According to r2SCAN meta-GGA, AlFe3Sc2 (P63/mmc) has a mean Bader basin volume (Sc) of 11.4 Å³, a mean Bader basin volume (Fe) of 18.4 Å³ and a mean Bader basin volume (Al) of 13.7 Å³.
According to r2SCAN meta-GGA, TiCuSrSe3 (Cmcm) has a mean Bader basin volume (Sr) of 18.8 Å³, a mean Bader basin volume (Cu) of 13.2 Å³, a mean Bader basin volume (Ti) of 11.1 Å³ and a mean Bader basin volume (Se) of 29.3 Å³.
At the r2SCAN meta-GGA level, GaCoNi2 (C2/m) shows a mean Bader basin volume (Ni) of 11.3 Å³, a mean Bader basin volume (Co) of 11.1 Å³ and a mean Bader basin volume (Ga) of 11.3 Å³.
At the r2SCAN meta-GGA level, Zn6TiZr (P-6m2) shows a mean Bader basin volume (Zr) of 14.7 Å³, a mean Bader basin volume (Ti) of 11.6 Å³ and a mean Bader basin volume (Zn) of 16.0 Å³.
According to r2SCAN meta-GGA, SnTi2O6 (P-31m) has a mean Bader basin volume (Ti) of 6.7 Å³, a mean Bader basin volume (Sn) of 10.1 Å³ and a mean Bader basin volume (O) of 12.2 Å³.
According to r2SCAN meta-GGA, KYP4O12 (C2/c) has a mean Bader basin volume (K) of 20.6 Å³, a mean Bader basin volume (Y) of 12.1 Å³, a mean Bader basin volume (P) of 2.8 Å³ and a mean Bader basin volume (O) of 15.9 Å³.
At the r2SCAN meta-GGA level, YWO4Br (P-1) shows a mean Bader basin volume (Y) of 13.0 Å³, a mean Bader basin volume (W) of 11.1 Å³, a mean Bader basin volume (O) of 16.2 Å³ and a mean Bader basin volume (Br) of 36.0 Å³.
At the r2SCAN+rVV10 level, C8H15FN6O4S (P-1) shows a mean Bader basin volume (C) of 7.2 Å³, a mean Bader basin volume (H) of 4.1 Å³, a mean Bader basin volume (O) of 17.0 Å³, a mean Bader basin volume (N) of 15.3 Å³, a mean Bader basin volume (S) of 16.7 Å³ and a mean Bader basin volume (F) of 16.6 Å³.
At the r2SCAN meta-GGA level, Ni9ScSb2 (P4/mmm) shows a mean Bader basin volume (Sc) of 9.3 Å³, a mean Bader basin volume (Ni) of 12.0 Å³ and a mean Bader basin volume (Sb) of 16.1 Å³.
At the r2SCAN meta-GGA level, Ge11Si18P3 (P1) shows a mean Bader basin volume (Ge) of 22.3 Å³, a mean Bader basin volume (Si) of 19.0 Å³ and a mean Bader basin volume (P) of 26.8 Å³.
At the r2SCAN meta-GGA level, HfTe (I41md) shows a mean Bader basin volume (Hf) of 17.3 Å³ and a mean Bader basin volume (Te) of 29.7 Å³.
At the r2SCAN+rVV10 level, BiSnSr (Cm) shows a mean Bader basin volume (Sr) of 21.4 Å³, a mean Bader basin volume (Sn) of 36.9 Å³ and a mean Bader basin volume (Bi) of 42.1 Å³.
At the r2SCAN meta-GGA level, ZnCo3La3 (Cmcm) shows a mean Bader basin volume (La) of 24.6 Å³, a mean Bader basin volume (Co) of 19.3 Å³ and a mean Bader basin volume (Zn) of 19.6 Å³.
According to r2SCAN meta-GGA, V12AuSi3 (Pmmm) has a mean Bader basin volume (V) of 11.3 Å³, a mean Bader basin volume (Au) of 21.7 Å³ and a mean Bader basin volume (Si) of 17.9 Å³.
According to r2SCAN+rVV10, Al2Cs4S5 (P-1) has a mean Bader basin volume (Cs) of 38.2 Å³, a mean Bader basin volume (Al) of 5.2 Å³ and a mean Bader basin volume (S) of 37.9 Å³.
At the r2SCAN meta-GGA level, Zn4Ag4La3 (Immm) shows a mean Bader basin volume (La) of 24.0 Å³, a mean Bader basin volume (Ag) of 23.2 Å³ and a mean Bader basin volume (Zn) of 19.7 Å³.
At the r2SCAN meta-GGA level, Ag2YGdSe4 (Cmm2) shows a mean Bader basin volume (Ag) of 21.6 Å³, a mean Bader basin volume (Gd) of 17.3 Å³, a mean Bader basin volume (Y) of 15.2 Å³ and a mean Bader basin volume (Se) of 30.9 Å³.
According to r2SCAN meta-GGA, Zn3Ni2Y4 (P2/m) has a mean Bader basin volume (Y) of 17.0 Å³, a mean Bader basin volume (Ni) of 19.6 Å³ and a mean Bader basin volume (Zn) of 25.9 Å³.
According to r2SCAN+rVV10, Rb2YBiTe4 (P2/m) has a mean Bader basin volume (Rb) of 29.9 Å³, a mean Bader basin volume (Y) of 16.8 Å³, a mean Bader basin volume (Bi) of 26.6 Å³ and a mean Bader basin volume (Te) of 49.4 Å³.
According to r2SCAN meta-GGA, Sr5Pt2Ag2 (Cmce) has a mean Bader basin volume (Sr) of 21.5 Å³, a mean Bader basin volume (Pt) of 38.7 Å³ and a mean Bader basin volume (Ag) of 45.0 Å³.
At the r2SCAN meta-GGA level, Ca3Ge (P21/m) shows a mean Bader basin volume (Ca) of 26.0 Å³ and a mean Bader basin volume (Ge) of 55.6 Å³.
At the r2SCAN+rVV10 level, TaAuRb2S4 (Fddd) shows a mean Bader basin volume (Rb) of 29.3 Å³, a mean Bader basin volume (Au) of 25.0 Å³, a mean Bader basin volume (Ta) of 14.0 Å³ and a mean Bader basin volume (S) of 32.6 Å³.
At the r2SCAN+rVV10 level, PtSrBa (C2/m) shows a mean Bader basin volume (Ba) of 40.0 Å³, a mean Bader basin volume (Sr) of 39.0 Å³ and a mean Bader basin volume (Pt) of 45.0 Å³.
At the r2SCAN+U level, Pt2CoK2O6 (C2/m) shows a mean Bader basin volume (K) of 18.0 Å³, a mean Bader basin volume (Co) of 9.5 Å³, a mean Bader basin volume (Pt) of 13.3 Å³ and a mean Bader basin volume (O) of 12.8 Å³.